Computed values

Task: estimate the rev-vdW-DF2//r2SCAN+rVV10 result for the etch step (*Si)2SiCl2 → the surface without it + SiCl2(g) (SiCl2 leaving; once the site has reacted with 1 HCl) on dimerized Si0.5Ge0.5(100)-(2×1) with all dimer atoms singly capped by chlorine (at the Si that starts bonded to Cl at 2.06, Cl at 2.07, Si at 2.36 and Si at 2.38 Å, whose 2.36 Å bond breaks, whose 2.38 Å bond breaks, 1.22 nm² cell) (remark: r2SCAN+rVV10 missed its lab check on barriers; a lower path may exist; includes the strain of a crowded layer; one random arrangement of the alloy; other bonds change too).
Answer: activation barrier 1.87 eV, reverse activation barrier with respect to the adsorbed final state 0.18 eV and effective activation energy Ea,eff (largest rise from any state to any subsequent state, desorption included) 2.44 eV

Task: estimate the r²SCAN result for a nitrogen atom occupying a selenium lattice site in 2H-WSe2 [P6_3/mmc, no. 194] (total magnetic moment 1 μB for q = 0 and 0 μB for q = -1).
Answer: mass-weighted structural difference ΔQ = (Σ mi ΔR_i²)^½ between charge states 0 and -1 0.65 amu^½ Å and largest atom displacement on changing charge state, 0/-1 0.03 angstrom

Task: estimate the r2SCAN+rVV10 result for wurtzite GaN with Li on 8.33% of the cation sites and Ta on 8.33% of the cation sites (stress-free, one quasi-random Ga40Li4Ta4N48 cell, uniform polarization reversal through the layered hexagonal structure) (remark: this method missed its lab check; real films switch at far lower fields).
Answer: intrinsic switching field from the maximum slope of the energy path, forward 26.5 MV/cm and intrinsic coercive field for backward switching, from the steepest slope of the energy path 26.2 MV/cm

Task: estimate the transition-state theory on rev-vdW-DF2//r2SCAN+rVV10 result for the etch step (*Ge)(*GeH)2Ge• + C2F6(g) → (*Ge)(*GeH)2GeF + CF3(CF2)(g) (the dangling bond taking F from C2F6) on H-terminated Ge(110) (one H per surface Ge atom) (A_cell = 1.36 nm²) (remark: r2SCAN+rVV10 missed its lab check on barriers; semilocal DFT tends to lower or remove radicals' barriers).
Answer: log10 of the reaction rate per free site in s⁻¹ from the gas phase at 1 Torr and 25 °C -13.0, log10 of the reaction rate per free site in s⁻¹ from the gas phase at 1 Torr and 250 °C -6.4, log10 of the reaction rate per free site in s⁻¹ from the gas phase at 1 Torr and 600 °C -2.7, log10 of the rate constant in s⁻¹ for passage from the adsorbed state through the TS at 25 °C -4.3 and log10 of the rate constant in s⁻¹ for passage from the adsorbed state through the TS at 250 °C 3.1

Task: estimate the HSE06 ΔSCF on r2SCAN geometries result for a Ga atom (with a share of the trapped electrons; neighbours O at 1.91, 1.93 and 2.00 Å; nearest metal Zn at 2.47 Å; 1.42 Å from the defect) at an O vacancy (charge 0; the missing O was bonded to 1 Ga and 3 Zn; nearest metals Ga at 1.4 Å, Zn at 2.0 Å, Zn at 2.4 Å, Zn at 2.5 Å and Ga at 3.4 Å) in amorphous Ga-Zn mixed oxide with a molar Ga-to-Zn ratio of 1:2 (remark: not checked against measurements; a learned potential made the glass; includes a lasting rearrangement of the glass).
Answer: Ga 2p XPS binding energy shift vs. the mean over Ga atoms in the defect-free film -0.73 eV

Q: What does r2SCAN+rVV10//rev-vdW-DF2 give for the reaction Cu(cyclo[CH2CH2CHCHCH2CHCHCH])* → Cu* + cyclo[CH2CH2CHCHCH2CHCHCH]* on Al/Cu-terminated η2-CuAl(001) (axes b < c < a) (remark: this method puts whole depositions too far uphill)?
A: The ΔrE for separately adsorbed species is 0.28 eV.

Q: What does RPBE give for an ordered alloy formed by replacing 1 out of every 16 W atoms with Sb in W [Im-3m, no. 229] (W15Sb cell in Pm-3m, no net charge)?
A: The average lattice constant a (per host unit cell) is 3.210 angstrom.

Task: estimate the PBEsol ΔSCF on r2SCAN+rVV10 geometries result for a Cl atom (bonded to 2 Hf of the surface) of reacted WCl6 (split into Cl5W (on Hf and O) and Cl (on Hf)) on bare monoclinic-phase HfO2 (-111) substrate (coverage 0.76 × 10¹⁴ cm⁻²) (remark: its lab check passed, but had no case like this; other products may be lower).
Answer: Cl 2p3/2 binding energy (referenced to the vacuum level of the adsorbate-free surface, calibrated to one measured line) 203.81 eV

Q: What does ωB97X-D3(BJ) give for the gas-phase reaction MoH2Cp2 + SiH(OSiH3)3 → MoH(Si(OSiH3)3)Cp2 + H2 (second reactant: a molecular model of a hydride; surface modeled: silica)?
A: The length of the newly formed Mo–Si bond in the first product is 2.45 angstrom, the first-product Mayer bond order for the newly created Mo–Si bond is 0.92, the Hirshfeld partial charge on the Mo atom of the first product is 0.32 e, the internuclear distance R(H–H) of the bond created in the second product is 0.76 angstrom and the Mayer BO (new H-H bond, product 2) is 1.00.

Q: What does transition-state theory on PBEsol with r2SCAN+rVV10's prefactor give for a single Mn adatom on Ir(111) under 1.5% of biaxial tension (remark: not checked against measurements)?
A: The single-path hopping rate in the most favorable direction at 25 °C is 2.4e+08 s⁻¹, the single-path hopping rate in the most favorable direction at 100 °C is 1.5e+09 s⁻¹, the single-path hopping rate in the most favorable direction at 250 °C is 1.3e+10 s⁻¹ and the single-path hopping rate in the most favorable direction at 400 °C is 4.2e+10 s⁻¹.

Q: What does HSE give for a pair made of a silicon atom occupying a hafnium lattice site and a tantalum atom occupying a hafnium lattice site in ordered Hf0.5Zr0.5O2 [Pc, no. 7] (polar orthorhombic phase, Hf and Zr in alternate (001) planes, charge 0, spin 1/2, about C1 symmetry, nucleus: O with 1 Ta at 2.10 Å, 2 Zr at 2.15 to 2.20 Å and 1 Hf at 2.26 Å, 2.1 Å from the atom with the most spin) (remark: this charge is never the stable one)?
A: The ¹⁷O isotropic hyperfine coupling constant is 1.27 MHz, the A_dip(¹⁷O) (A∥ = A_iso + 2A_dip) is -3.84 MHz, the net spin within the atom's Voronoi cell is 0.043 electrons and the integrated p spin density inside the atomic PAW sphere is 0.007 electrons.

Task: estimate the r2SCAN+rVV10 result for a C atom (bonded to 3 H and N; C-N 1.49 Å; one of 2 alike) of intact adsorbed Hf(NMe2)4 on AlN(0001) with a 3:4 ratio of adsorbed F to top-layer Al (coverage 1.00 × 10¹⁴ cm⁻²) (remark: the slab has an unscreened polarization field; partly dissociated, with a bond stretched by over 18%; a bond of the surface opens).
Answer: shortest C–H bond length 1.09 angstrom, largest bond length d(C–H) 1.10 angstrom and Δz above the uppermost heavy atom of the adsorbate-free surface 0.7 angstrom

Task: estimate the RPBE on r2SCAN geometries result for vacancy-mediated platinum diffusion in Ni3Si [Pm-3m, no. 221] (Ni-site substitutional–vacancy pair, vacancy also on the Ni site) (remark: not checked against measurements).
Answer: solute–vacancy binding energy (positive = attractive) 0.20 eV

Task: estimate the rev-vdW-DF2 result for the reaction Ru(CH2CHCH2)2(cod)* → Ru(CH2CHCH2)(CH2CCH2)(cod)* + H* on Ru(0001) precovered with 7.5 CO per nm² (1.59 nm² cell, cod: 1,5-cyclooctadiene) (remark: this method missed its lab check on clean surfaces' barriers; the clean surface's value is doubtful; it binds differently on the clean surface).
Answer: change in transition-state energy from the clean surface, with both energies relative to the gas -0.11 eV

Task: estimate the r2SCAN+rVV10 result for the reaction Ta-O + CH3OH → Ta-OCH3 + H-O of one molecule with one Ta-O bond in amorphous phase of Ta2O5 (single typical site: bond length 2.11 Å, Ta under attack with 6 O neighbors, departing O with 3 Ta neighbors and angles to the bond of 104° and 127°) (remark: a learned potential made the glass; other bonds change too; the attacked bond doesn't fully break; includes a lasting rearrangement of the glass).
Answer: ΔE_ZPE at the TS (vs. free gas + empty glass) 0.01 eV and ZPE correction to ΔE_rxn (relative to the separated gas molecule and glass) 0.11 eV

Task: estimate the r2SCAN on r2SCAN+rVV10 geometries result for a surface N atom (bonded to 2 H and Si, and to Ni of the adsorbate; 0.1 Å below the adsorbate-free surface's top heavy atom; one of 2 alike) beside the adsorbed product of the step N-H* + NiCp2 → N-Ni(C5H5)* + CpH on NH2- and NH-covered beta-phase Si3N4(0001) (6.0 and 6.0 per nm², respectively) (coverage 0.67 × 10¹⁴ cm⁻²) (remark: the product may have lower forms).
Answer: Bader effective charge of nitrogen in the ground state -1.52 e and q_Bader(N) with the core hole (hole charge included) -1.42 e

Q: What does r2SCAN+rVV10 give for the reaction MoCl4* → MoCl3* + Cl* (further dissociation; following MoCl5 → MoCl4* + Cl*; the grafted Mo is bonded to three Rh of the surface) on clean (111) surface of Rh (in-plane supercell area 0.99 nm²) (remark: not checked against measurements; r2SCAN+rVV10's magnetism here may be an artefact)?
A: The reaction barrier is 0.30 eV and the reverse reaction barrier is 0.04 eV.

Q: What does HSE06 + one-dimensional multiphonon theory give for a pair made of a nitrogen atom occupying an oxygen lattice site and a vacant gallium site in monoclinic Ga2O3 (CN(Ga site) = 4 O at 1.84 Å on average, CN(O site) = 3 Ga at 1.87 Å on average, total moment 1 μ_B in the -1 charge state and 0 μ_B in the -2 charge state, using the metastable structure of the -2 charge state) (remark: one charge is never the lowest (negative U); such values missed their lab check badly, and real capture can be far faster)?
A: The electron-capture cross section of the -1 charge state at 300 K, direct multiphonon process is 7.7e-22 cm², the electron-capture cross section of the -1 charge state at 450 K, direct multiphonon process is 3.1e-20 cm², the electron capture coefficient Cn at 300 K by direct multiphonon capture, initial charge state -1 is 1.7e-14 cm³/s and the thermal activation energy of σn near 300 K, electron capture at q = -1 is 0.28 eV.

Q: What does r²SCAN give for a V_O–2H complex near the Al2O3/4H-SiC(0001) interface (0.8 Å into a-Al2O3 from interface 1 (a-Al2O3 on Si-face (0001) 4H-SiC)) (remark: one site in one model; a lower structure may be missing; not checked against measurements)?
A: The binding energy (positive if bound) relative to 2 separate atoms of interstitial H 4.6 Å into the amorphous Al2O3 (Fermi level at the VBM of 4H-SiC) is 1.39 eV.

Q: What does PBEsol on HSE06 geometries give for a pair made of a carbon atom occupying an oxygen lattice site and a nitrogen atom occupying an oxygen lattice site in baddeleyite (ZrO2) (charge 0, spin 1/2, on the O site with 4 Zr at a mean 2.21 Å and the O site with 3 Zr at a mean 2.09 Å, about C1 symmetry, nucleus: Zr with 5 O at 2.05 to 2.20 Å, 1 N at 2.11 Å and 1 C at 2.17 Å, 2.11 Å from the atom with the most spin) (remark: this charge is never the stable one; the isotropic part is numerically unsure by about 3 MHz; the isotropic part lacks core polarization)?
A: The ⁹¹Zr isotropic hyperfine coupling constant is 7.25 MHz.

Task: estimate the rev-vdW-DF2 result for the band of the antisymmetric Mo-Cl stretch of Cl bonded to Mo (one mode per cell) at the reacting site after the step O-H* + MoCl5 → O-MoCl4* + HCl on (101) surface of α-cristobalite SiO2 with 4.9 Q³ silanols/nm² (1.6 nm² per periodic cell) (remark: not checked against measurements; the product may have lower forms; less sure, as it couples to atoms that were held).
Answer: infrared band strength per cell for out-of-plane polarisation 0.1 km/mol

Task: estimate the r2SCAN molecular dynamics result for the arsenic recoil atom in ordered In0.5Ga0.5As (CuAu-ordered zinc blende structure, bonded to 2 Ga and 2 In, 144-atom cell at 0 K, kicked along [1 -0.15 -0.7], 42° from pointing at a bonded neighbour, on a line that passes 1.1 Å from the As atom 4.2 Å ahead) (remark: not checked against measurements).
Answer: TDE for any surviving defect 15.0 eV and threshold displacement energy for Frenkel pair formation (not necessarily involving the struck atom) 15.0 eV

Task: estimate the RPBE//r2SCAN+rVV10 result for the removal of one surface atom as InBr3(g) on HBr-treated amorphous InGaZnO4 (bare before treatment, 6.0 HBr/nm² adsorbed) (1.16 nm² slab cell) (remark: not checked against measurements; a rebuilt layer, which a real surface needn't reach; an upper bound; one patch of a glass that a learned potential made).
Answer: E_rem, lowest value among the sites found, any ligands sourced from the surface 1.91 eV

Task: estimate the HSE06 on r2SCAN geometries result for a Zn atom (neighbours O at 1.87, 2.00 and 2.31 Å; H at 1.54 Å; nearest metal Ga at 2.82 Å; 1.54 Å from the defect) at interstitial H (charge -1; as H on metal; nearest metals Zn at 1.5 Å, Zn at 2.0 Å, Zn at 2.7 Å, Zn at 2.8 Å and Zn at 3.0 Å) in amorphous Ga-Zn mixed oxide with a molar Ga-to-Zn ratio of 1:5 (remark: such values missed their lab check; a learned potential made the glass; usually not the lowest form at this charge; the sign means little, as η is near 1).
Answer: ⁶⁷Zn C_Q -41.7 MHz and EFG tensor asymmetry 1